Simulation summary

rock-salt ZrN (Fm-3m, no. 225) by r2SCAN → r.m.s. velocity on the Fermi surface 10.59 10⁵ m/s, Drude plasma frequency for E ∥ a 8.93 eV, plasma frequency along the b axis 8.93 eV, plasma frequency along the c axis 8.93 eV
TaGe2 (P6222) by r2SCAN → r.m.s. velocity on the Fermi surface 4.74 10⁵ m/s, Drude plasma frequency for E ∥ a 3.82 eV, plasma frequency along the b axis 3.82 eV, plasma frequency along the c axis 3.88 eV
Pd2NbAl (P4/mmm) by r2SCAN → r.m.s. velocity on the Fermi surface 5.92 10⁵ m/s, Drude plasma frequency for E ∥ a 6.35 eV, plasma frequency along the b axis 6.35 eV, plasma frequency along the c axis 4.95 eV
KBaBi2O6 (I-42m, no. 121) by r2SCAN → r.m.s. velocity on the Fermi surface 10.93 10⁵ m/s, Drude plasma frequency for E ∥ a 3.81 eV, plasma frequency along the b axis 3.81 eV, plasma frequency along the c axis 3.90 eV
BaGe5 (Imma, no. 74) by r2SCAN → r.m.s. velocity on the Fermi surface 9.63 10⁵ m/s, Drude plasma frequency for E ∥ a 7.73 eV, plasma frequency along the b axis 1.81 eV, plasma frequency along the c axis 2.69 eV
MgTi3N4 (Cmmm, no. 65) by r2SCAN → r.m.s. velocity on the Fermi surface 5.52 10⁵ m/s, Drude plasma frequency for E ∥ a 5.12 eV, plasma frequency along the b axis 4.98 eV, plasma frequency along the c axis 5.07 eV
Mg3TcN4 (Pmn21, no. 31) by r2SCAN → r.m.s. velocity on the Fermi surface 0.64 10⁵ m/s, Drude plasma frequency for E ∥ a 0.31 eV, plasma frequency along the b axis 0.43 eV, plasma frequency along the c axis 0.61 eV
Ac4GeSe3 (R-3m, no. 166) by r2SCAN → r.m.s. velocity on the Fermi surface 6.31 10⁵ m/s, Drude plasma frequency for E ∥ a 3.14 eV, plasma frequency along the b axis 3.14 eV, plasma frequency along the c axis 2.86 eV
Pd4Au (Immm, no. 71) by r2SCAN → r.m.s. velocity on the Fermi surface 3.69 10⁵ m/s, Drude plasma frequency for E ∥ a 5.87 eV, plasma frequency along the b axis 5.29 eV, plasma frequency along the c axis 5.16 eV
Ti2ZnN (Cmcm, no. 63) by r2SCAN → r.m.s. velocity on the Fermi surface 2.87 10⁵ m/s, Drude plasma frequency for E ∥ a 3.71 eV, plasma frequency along the b axis 2.42 eV, plasma frequency along the c axis 2.61 eV
Zr4GeSb7 (Pm, no. 6) by r2SCAN → r.m.s. velocity on the Fermi surface 4.58 10⁵ m/s
A15 Ti3Hg by r2SCAN → r.m.s. velocity on the Fermi surface 1.94 10⁵ m/s, Drude plasma frequency for E ∥ a 2.27 eV, plasma frequency along the b axis 2.27 eV, plasma frequency along the c axis 2.27 eV
CaIrSi3 (I4mm, no. 107) by r2SCAN → r.m.s. velocity on the Fermi surface 5.90 10⁵ m/s, Drude plasma frequency for E ∥ a 4.14 eV, plasma frequency along the b axis 4.14 eV, plasma frequency along the c axis 4.86 eV
CaPd4Si3 (P21/m, no. 11) by r2SCAN → r.m.s. velocity on the Fermi surface 4.72 10⁵ m/s, Drude plasma frequency for E ∥ a 2.95 eV, plasma frequency along the b axis 4.74 eV, plasma frequency along the c axis 2.81 eV
HfAg3 (P4/nmm, no. 129) by r2SCAN → r.m.s. velocity on the Fermi surface 6.90 10⁵ m/s, Drude plasma frequency for E ∥ a 5.22 eV, plasma frequency along the b axis 5.22 eV, plasma frequency along the c axis 4.67 eV
Y2Ni3 (Cmce, no. 64) by r2SCAN → r.m.s. velocity on the Fermi surface 2.73 10⁵ m/s, Drude plasma frequency for E ∥ a 2.51 eV, plasma frequency along the b axis 2.59 eV, plasma frequency along the c axis 2.80 eV